Within harmonic transition-state theory on RPBE//rev-vdW-DF2, the reaction Rh(acac)(cod)* + O* → Rh(CH3C(O)CHC(CH2)O)(cod)* + OH* on Rh(111) precovered with 7.6 O per nm² (1.57 nm² cell, acac: acetylacetonate, cod: 1,5-cyclooctadiene) (remark: the layer rearranges into a higher form than its reference, and a lower one may exist; the layer has a lower arrangement that the search missed; the search may have missed a lower arrangement of the layer; may be too fast, as any rise to the separated fragments isn't counted) is found to have a log10 of the forward rate constant in site⁻¹ s⁻¹ at 200 °C and unit coverages of -5.1, a log10 of the forward rate constant in site⁻¹ s⁻¹ at 300 °C and unit coverages of -2.0 and a log10 of the forward rate constant in site⁻¹ s⁻¹ at 400 °C and unit coverages of 0.1.

Within harmonic transition-state theory on optB88-vdW//rev-vdW-DF2, the reaction Ir(C2H4)2(Cp)* → Ir(cyclo[CCHCHCHCH])(C2H4)2* + H* on Ir(211) precovered with 7.7 NH per nm² (1.82 nm² cell) (remark: the same calculation in rev-vdW-DF2 missed its lab check on clean surfaces' barriers; an adsorbate's ring lies on the surface, and has nearly left its metal; may be too fast, as any rise to the separated fragments isn't counted) is found to have a log10 k_f(200 °C) in s⁻¹ of 11.3, a log10 k_f(300 °C) in s⁻¹ of 12.0 and a log10 k_f(400 °C) in s⁻¹ of 12.5.